Calculated properties

## Sr₂YMnS₅ [Cmc2₁, #36]
DFT-r2SCAN results
pressure coefficient of the band gap dE_g/dP: 3.2 meV/GPa
calculated slope of Eg versus the natural logarithm of volume: -0.15 eV
calculated aV (lowest direct gap): 0.09 eV
d ln μ/d ln V of the magnetic moment μ: 0.05
incompressibility K: 47.0 GPa

## AgAuF₄ [Fddd, #70]
DFT-r2SCAN results
E above hull: 41 meV per atom
cohesive energy: 2.88 eV per atom
density ρ: 7.01 g cm⁻³
formation energy per atom including spin-orbit coupling: -1.266 eV per atom

## Ba₂PdCrO₆ [P3̄m1, #164]
DFT-HSE06 results
calculated minimum direct band gap: 2.55 eV

## C21H16ClNO [P-1]
r2SCAN+rVV10 results
ΔEf: -0.04 eV per atom

## NbFeOsAl [F4̄3m, #216]
r2SCAN shifted to the HSE06 gap results
long-wavelength index of refraction: 4.89
electronic contribution to the dielectric constant: 24.0
index of refraction n for 589 nm light: 5.88
direct absorption onset at α = 1 μm⁻¹: 0.96 eV
calculated blueshift of the absorption onset from the bandgap: 0.06 eV
direct absorption onset at α = 10 μm⁻¹: 1.69 eV

## IrTe6I3 [R-3c]
r2SCAN+rVV10 results
mean Bader basin volume V_Bader of Ir: 20.1 Å³
mean Bader basin volume V_Bader of Te: 31.8 Å³
mean Bader basin volume V_Bader of I: 44.6 Å³

## Ti3PtGa2 [P4/mmm]
DFT-r2SCAN results
d ln μ/d ln V of the magnetic moment μ: 1.57
incompressibility K: 145 GPa

## LiO₂ [Immm, #71]
DFT-r2SCAN results
DOS at the Fermi level: 0.33 per eV per atom